Calculated properties

r²SCAN+SOC predicts that CuAg$_{3}$Se$_{2}$ in Ibam, #72 has a valence-band spin splitting Δ$_{v}$ of 0.00 meV, a VB spin-splitting coefficient α of 0.00 eV Å, a conduction-electron spin splitting of 0.00 meV and a conduction-band spin-splitting constant α of 0.00 eV Å.

r²SCAN+SOC gives C$_{33}$H$_{34}$BLiN$_{2}$O$_{6}$ in P1, #1 a valence-band spin splitting Δ$_{v}$ of 0.00 meV and a conduction-electron spin splitting of 0.00 meV.

r²SCAN+SOC predicts that barium hydride iodide in P4/nmm, #129 has a valence-band spin splitting Δ$_{v}$ of 0.00 meV, a VB spin-splitting coefficient α of 0.00 eV Å, a conduction-electron spin splitting of 0.00 meV and a conduction-band spin-splitting constant α of 0.00 eV Å.

r²SCAN+SOC gives C10H8CdCl2N2 in C2/c a valence-band spin splitting Δ$_{v}$ of 0.00 meV, a VB spin-splitting coefficient α of 0.00 eV Å, a conduction-electron spin splitting of 0.00 meV and a conduction-band spin-splitting constant α of 0.00 eV Å.

r²SCAN+SOC gives C$_{18}$H$_{12}$O$_{6}$Si in P$\bar{1}$, #2 a valence-band spin splitting Δ$_{v}$ of 0.00 meV, a VB spin-splitting coefficient α of 0.00 eV Å, a conduction-electron spin splitting of 0.00 meV and a conduction-band spin-splitting constant α of 0.00 eV Å.

r²SCAN+SOC predicts that HgBaO$_{2}$ in P6$_{3}$22, #182 has a valence-band spin splitting Δ$_{v}$ of 50 meV, a VB spin-splitting coefficient α of 0.58 eV Å and a conduction-electron spin splitting of 0.00 meV.

r²SCAN+SOC gives BaGe2Br6 in C2/m a valence-band spin splitting Δ$_{v}$ of 0.00 meV, a VB spin-splitting coefficient α of 0.00 eV Å, a conduction-electron spin splitting of 0.00 meV and a conduction-band spin-splitting constant α of 0.00 eV Å.

r²SCAN+SOC predicts that CsCaInCl6 in P312 has a valence-band spin splitting Δ$_{v}$ of 0.00 meV and a conduction-electron spin splitting of 0.00 meV.

r²SCAN+SOC gives Fr2PoBr6 in Fm-3m a valence-band spin splitting Δ$_{v}$ of 0.00 meV, a VB spin-splitting coefficient α of 0.00 eV Å, a conduction-electron spin splitting of 0.00 meV and a conduction-band spin-splitting constant α of 0.00 eV Å.

r²SCAN+SOC predicts that Sc$_{2}$BrCl$_{2}$ in C2/m, #12 has a valence-band spin splitting Δ$_{v}$ of 0.00 meV, a VB spin-splitting coefficient α of 0.00 eV Å, a conduction-electron spin splitting of 0.00 meV and a conduction-band spin-splitting constant α of 0.00 eV Å.

r²SCAN+SOC predicts that AlHgTeI in P3m1, #156 has a valence-band spin splitting Δ$_{v}$ of 0.00 meV, a conduction-electron spin splitting of 48 meV and a conduction-band spin-splitting constant α of 0.48 eV Å.

r²SCAN+SOC predicts that Ga7S10 in R32 has a valence-band spin splitting Δ$_{v}$ of 5 meV and a conduction-electron spin splitting of 17 meV.

r²SCAN+SOC gives CaCdCl4 in P2/m a valence-band spin splitting Δ$_{v}$ of 0.00 meV, a VB spin-splitting coefficient α of 0.00 eV Å, a conduction-electron spin splitting of 0.00 meV and a conduction-band spin-splitting constant α of 0.00 eV Å.

r²SCAN+SOC gives WKSbO$_{6}$ in Ima2, #46 a valence-band spin splitting Δ$_{v}$ of 1 meV, a conduction-electron spin splitting of 30 meV and a conduction-band spin-splitting constant α of 0.25 eV Å.

r²SCAN+SOC gives SnCs$_{2}$IBr$_{3}$ in I4mm, #107 a valence-band spin splitting Δ$_{v}$ of 0.00 meV, a VB spin-splitting coefficient α of 0.09 eV Å and a conduction-electron spin splitting of 0.00 meV.

r²SCAN+SOC predicts that stannous bromide in P6$_{3}$/m, #176 has a valence-band spin splitting Δ$_{v}$ of 0.00 meV, a VB spin-splitting coefficient α of 0.00 eV Å, a conduction-electron spin splitting of 0.00 meV and a conduction-band spin-splitting constant α of 0.00 eV Å.

r²SCAN+SOC predicts that C$_{21}$H$_{30}$AgF$_{6}$Sb in R3, #146 has a valence-band spin splitting Δ$_{v}$ of 8 meV and a conduction-electron spin splitting of 0.00 meV.

r²SCAN+SOC predicts that K2(ClF4)(HF2) in P-1 has a valence-band spin splitting Δ$_{v}$ of 0.00 meV, a VB spin-splitting coefficient α of 0.00 eV Å, a conduction-electron spin splitting of 0.00 meV and a conduction-band spin-splitting constant α of 0.00 eV Å.

r²SCAN+SOC predicts that CdLi$_{2}$GeCl$_{6}$ in R3, #146 has a valence-band spin splitting Δ$_{v}$ of 8 meV and a conduction-electron spin splitting of 1 meV.

r²SCAN+SOC gives UTl$_{2}$O$_{2}$Cl$_{4}$ in C2/m, #12 a valence-band spin splitting Δ$_{v}$ of 0.00 meV, a VB spin-splitting coefficient α of 0.00 eV Å, a conduction-electron spin splitting of 0.00 meV and a conduction-band spin-splitting constant α of 0.00 eV Å.

r²SCAN+SOC predicts that PdCa$_{2}$O$_{3}$ in Immm, #71 has a valence-band spin splitting Δ$_{v}$ of 0.00 meV, a VB spin-splitting coefficient α of 0.00 eV Å, a conduction-electron spin splitting of 0.00 meV and a conduction-band spin-splitting constant α of 0.00 eV Å.

r²SCAN+SOC gives KFr$_{3}$H$_{4}$ in Cmmm, #65 a valence-band spin splitting Δ$_{v}$ of 0.00 meV, a VB spin-splitting coefficient α of 0.00 eV Å, a conduction-electron spin splitting of 0.00 meV and a conduction-band spin-splitting constant α of 0.00 eV Å.

r²SCAN+SOC predicts that Rb4OIBr in Cmcm has a valence-band spin splitting Δ$_{v}$ of 0.00 meV, a VB spin-splitting coefficient α of 0.00 eV Å, a conduction-electron spin splitting of 0.00 meV and a conduction-band spin-splitting constant α of 0.00 eV Å.

r²SCAN+SOC gives Sn2SeS3 in P-1 a valence-band spin splitting Δ$_{v}$ of 0.00 meV, a VB spin-splitting coefficient α of 0.00 eV Å, a conduction-electron spin splitting of 0.00 meV and a conduction-band spin-splitting constant α of 0.00 eV Å.